We ran r²SCAN+rVV10 on a vacancy of P beside a vacancy of P in the same plane in free-standing monolayer phosphorene and found that its most stable charge state for EF at midgap is 0.00 e.
When a calcium atom occupying a silicon lattice site (CaSi) in beta-Si3N4 (charge state -2) is calculated with DFT-r2SCAN, the on-site force constant of Ca along the softest direction is 15.2 eV/Å², the intermediate principal value of the onsite force-constant tensor Φii of the calcium atom is 18.7 eV/Å² and the maximum principal value of the onsite force-constant tensor Φii of the calcium atom is 24.3 eV/Å².
When the etch step Cl2(g) → Cl (on a further Si) + Cl (on the site's own Si and its neighbour H), with the surface's Si-H (the named bond) parted (the first reaction of Cl2 near the Si-H end group's bond of (*Si)(*SiH)2SiH) on Si(110), with one H on each top Si atom (1.25 nm² cell) is calculated with r²SCAN+rVV10, the zero-point energy term ΔZPE in the reaction barrier from the adsorbed state is -0.04 eV, the ΔZPE (separated reactants → TS) is -0.04 eV, the vibrational zero-point correction to ΔE_ads of the unreacted molecule is 0 eV and the ZPE(product) − ZPE(separated reactants) is 0.01 eV.
When BF3 on clean anatase TiO2(101) (0.86 intact molecules per nm²) is calculated with r²SCAN+rVV10 (remark: not checked against measurements), the E_ads (negative for stable adsorption) is -1.16 eV.
When the [010]-oriented step edge on the aluminum-terminated (100) face of NiAl (Pm-3m, No. 221) (single-height unreconstructed steps separated by 8.6 Å terraces on (301), edge termination ranked second in stability by PBEsol at the centre of the chemical potential window, lowest coordination number 6 on Al, surplus of 0.5 Al atoms per period with respect to bulk and terraces) is calculated with DFT-PBEsol (remark: such dipoles came out smaller than the few measured ones), the step dipole per period along the edge (positive values lower the work function) is -0.120 D.
We ran r²SCAN on r²SCAN+rVV10 geometries on one CO molecule in non-crystalline SiC hydrogenated to 42 at.% H (cell formula Si40C44H60) (permeation bottleneck of one glass cell, within a ring comprising 9 silicon and 9 carbon atoms, nearest atom of the undisturbed matrix 1.53 Å from the centre, shortest contact 1.86 Å, C to H) (remark: not checked against measurements; the glass is a bond-switching model; for the intact gas, which may also react with the glass; a lower path may be missing) and found that its Ea for permeation (highest transition state on the easiest route through the glass vs. the free gas) is 2.15 eV and its migration barrier from the lowest-energy site to the highest saddle point on the most favorable path through the glass is 1.87 eV.
We ran CCSD(T)//ωB97X-D3(BJ) on cleavage of the GaH–NH3 bond in gas-phase GaH(NH3) (remark: not checked against measurements) and found that its bond dissociation energy at 0 K is 0.36 eV.
We ran optB88-vdW//rev-vdW-DF2 on OH(ads) on CoAl(110) with Al/Co termination (remark: the same calculation in rev-vdW-DF2 missed its lab check) and found that its ΔEf [H2O(g)/H2(g) reference] is -0.92 eV.
We ran DFT-PBEsol on the band of the bend of OH bonded to Si (one mode per cell) at the reacting site after the step O-H* + SiMe3Cl → O-SiMe2Cl* + CH4 on a-SiO2 terminated by OH at an areal density of 4.1 nm⁻² (cell covering 1.5 square nanometres) (remark: not checked against measurements; one small patch, and a learned potential made the glass; the product may have lower forms) and found that its infrared intensity per cell for polarization perpendicular to the surface is 4.9 km/mol.
When an O atom (bonded to 3 In and 1 Ga at 1.87 to 2.52 Å) in amorphous multicomponent oxide with In, Ga and Zn cations in a mole ratio of 3:1:2 (non-defective cell, melt-quench realization 1) is calculated with DFT-r2SCAN (remark: such values missed their lab check; a learned potential made the glass; the sign means little, as η is near 1), the ¹⁷O quadrupole coupling C_Q (eQV_zz/h) is -3.02 MHz and the quadrupolar asymmetry is 0.91.
We ran scalar-relativistic MP2 on the Ru + Os system (two neutral atoms in free space) (vs. Ecm, classical scattering on the repulsive part of V(r), lowest state found) (remark: not checked against measurements; far from CCSD(T), as second order isn't enough) and found that its cross section for momentum transfer at an energy of 100 eV is 4.77 Å².
We ran DD-PBE0 on HSE06 geometries on a manganese atom occupying a gallium lattice site (MnGa) in InGaZnO4 (P2/m, No. 10) (Ga and Zn ordered in rows, charge +2, spin 1, about Cs symmetry, nucleus: Mn with 5 O at 1.67 to 2.09 Å, part of the defect and with the most spin) (remark: not checked against measurements) and found that its CQ(⁵⁵Mn) is -53.3 MHz.
We ran r²SCAN+rVV10 on C2H2 on the bare p(2×2)-reconstructed Ge(100) surface with buckled dimers (0.78 intact molecules per nm²) (remark: this method missed its lab check) and found that its E_ads (negative for stable adsorption) is -2.05 eV.
When the gas-phase fragmentation of the IrBr anion to Br⁻ and neutral Ir is calculated with ωB97M-V//ωB97X-D3(BJ) (remark: not checked against measurements; includes a large, rough spin-orbit shift; a ground state's spin is unsure), the ΔE_diss(0 K) is 1.65 eV.
When one Cl2 molecule in Si4O5N2 in non-crystalline form is calculated with transition-state theory on r²SCAN on r²SCAN+rVV10 geometries (remark: not checked against measurements; a learned potential made the glass; for the intact gas, which may also react with the glass; uncertain by an order of magnitude or more; a real film may be far more permeable), the log10 permeability in mol/(m s Pa) at 25 °C (dilute-gas limit, median of 5 cells) is -71.6, the log10 permeability in mol/(m s Pa) at 200 °C (dilute-gas limit, median of 5 cells) is -51.3, the log10 permeability in mol/(m s Pa) at 400 °C (dilute-gas limit, median of 5 cells) is -40.9 and the log10 permeability in mol/(m s Pa) at 900 °C (dilute-gas limit, median of 5 cells) is -30.3.
We ran DD-r²SCAN on the fluorine–hydrogen complex (F_i–H_i) in monoclinic ZrO2 (ground-state configuration in each charge state) (remark: the pair may not be bound; not checked against measurements) and found that its transition level (0/-2) above Ev is 4.76 eV, its dε(0/-2)/dP, referenced to the VBM is 7 meV/GPa and its linear pressure coefficient of E_CBM − ε(0/-2) is -5 meV/GPa.